We ran DFT-PBE on Nb2WTiO8 in Pm (-0.8% biaxial strain in the (001) plane) (remark: doubtful) and found that its ΔE vs. the undeformed cell is 1.422 meV atom⁻¹.
When ordered Hf₀.₂₅Zr₀.₇₅S₂ in P4̄2m, no. 111 is calculated with DFT-PBE, the formation enthalpy is -1.3 eV per atom.
When Ni₂B in I4/mcm, no. 140 (+2% biaxial strain parallel to (100)) is calculated with DFT-PBE (remark: doubtful), the mean in-plane stress σ_∥ (positive = tensile) is 7.395 GPa.
We ran DFT-PBEsol on WMo₂N₃ in Cm, no. 8 and found that its electronic DOS in a window of about ±0.4 eV centered on the Fermi energy is 0.468 states/eV per atom.
When Pb2ZrTiO6 in P4mm is calculated with DFT (r2SCAN), the V/N is 14 Å3/atom.
We ran GFN1-xTB (tight binding) on ordered MoS₀.₅Se₁.₅ in Imm2, no. 44 (+1% biaxial strain parallel to (010)) (remark: doubtful: it relaxed to a cell whose proportions differ from the given one's by over 8%) and found that its hole effective mass (harmonic mean over directions) is 1.287 m₀, its ΔE vs. the undeformed cell is 1.914 meV atom⁻¹ and its mean in-plane stress σ_∥ (positive = tensile) is 1.553 GPa.
We ran DFT-PBE on MgZrOs₂C₄ in P4mm, no. 99 and found that its V/N is 12 Å3/atom.
We ran PW91 on tetrataenite (FeNi) (+2% biaxial strain parallel to (001)) and found that its calculated band gap is 0.0 eV.